With WC, we obtain for F2 Fe1 O8 P2 V1 (space group P-1) a magnetic moment per atom of 0.36 Bohr magnetons per atom.
Calculations on Ge2 Ni1 V1 Zr2 (space group P-4m2) with MS-PBEl yield a magnetic moment per atom of 0.25 Bohr magnetons per atom.
Calculations on Al2 Fe1 Rh1 (space group P4/mmm) (lattice fixed to that of FeCoAl2) with DFT (PBEsol) yield a magnetic moment per atom of 0.08 Bohr magnetons per atom.
With DFT-LDA, we obtain for Pt1 Se6 V1 Zr1 (space group P3m1) a magnetic moment per atom of 0.13 Bohr magnetons per atom.
Calculations on MnCN2 (space group R-3m) with MN15-L yield a magnetic moment per atom of 0.00 Bohr magnetons per atom.
With rev-vdW-DF2+SOC, we obtain for Cl1 Ho1 S1 (space group Pmmn) (pressure: 8 GPa) a magnetic moment per atom of 1.29 Bohr magnetons per atom.
Calculations on Au2 Ge2 U1 (space group I4/mmm) with r2SCAN-L (remark: not the ground state) yield a magnetic moment per atom of 0.57 Bohr magnetons per atom.
Calculations on Bi1 Fe1 O6 Sr1 Zr1 (space group R3) with optB88-vdW+U (remark: not the ground state) yield a magnetic moment per atom of 0.50 Bohr magnetons per atom.
With HSE12s, we obtain for Co1 Cr1 Pt2 (space group P4/mmm) (+4.5% (001) biaxial strain) (remark: doubtful: it relaxed to a cell whose proportions differ from the given one's by over 8%) a magnetic moment per atom of 1.72 Bohr magnetons per atom.
Calculations on Co1 Mn1 Sn1 (space group Cmcm) with DFT (PBEsol) yield a magnetic moment per atom of 1.14 Bohr magnetons per atom. Experiment gives Co1 Mn1 Sn1 (Ni2In type, P63/mmc) a saturation moment per atom of 0.7 μB.
Calculations on Cd4 Mn1 Pd5 (space group P4/mmm) (ferromagnetic) with HSE06 hybrid DFT yield a magnetic moment per atom of 0.49 Bohr magnetons per atom.
With optB88-vdW, we obtain for Ag5 Cr1 (space group C2/m) a magnetic moment per atom of 0.00 Bohr magnetons per atom.
Calculations on B2 FeAl with DFT-LDA yield a magnetic moment per atom of 0.29 Bohr magnetons per atom.
With DFT (PBEsol), we obtain for Ba2 H1 O3 V1 (space group Immm) (pressure: 3 GPa) (remark: doubtful: it relaxed to a cell whose proportions differ from the given one's by over 8%) a magnetic moment per atom of 0.00 Bohr magnetons per atom.
Calculations on Ag6 Mn1 Ni5 (space group Immm) with rMS-RPBEl yield a magnetic moment per atom of 0.51 Bohr magnetons per atom.
With HSE12s, we obtain for Cu2 Fe1 Ni4 (space group C2/m) (remark: doubtful: it relaxed to a cell whose proportions differ from the given one's by over 8%) a magnetic moment per atom of 1.01 Bohr magnetons per atom.
With HSE06 hybrid DFT, we obtain for Co4 Nb1 Pt1 (space group F-43m) (+3% (001) biaxial strain) a magnetic moment per atom of 1.18 Bohr magnetons per atom.
With DFT (PBEsol), we obtain for AgNi2VS4 (space group P-42m) (+2% biaxial strain in the (001) plane) a magnetic moment per atom of 0.19 Bohr magnetons per atom.
Calculations on Co1 Pt1 Rh1 Ta1 (space group Pmmm) (ε_[001] = +1%, uniaxial) with PBEsol+SOC yield a magnetic moment per atom of 0.17 Bohr magnetons per atom.
With r2SCAN meta-GGA, we obtain for NbCo2Ir (space group Fm-3m) (on the lattice of NbCo2Al) a magnetic moment per atom of 1.05 Bohr magnetons per atom.
Calculations on Au2 Cr1 (space group I4/mmm) (ε_[001] = -1.2%, uniaxial) with HSE06 hybrid DFT yield a magnetic moment per atom of 0.00 Bohr magnetons per atom.
Calculations on Al1 Co1 Li1 Nb1 (space group P42/mmc) with PBEsol+SOC yield a magnetic moment per atom of 0.13 Bohr magnetons per atom.
Calculations on Mn3GeTe4 (space group I-42m) (on the lattice of Cu3GeTe4) with r2SCAN+rVV10 yield a magnetic moment per atom of 1.64 Bohr magnetons per atom.
With DFT (PBEsol), we obtain for Co1 In1 Pt6 (space group P4/mmm) (remark: not the ground state) a magnetic moment per atom of 0.41 Bohr magnetons per atom.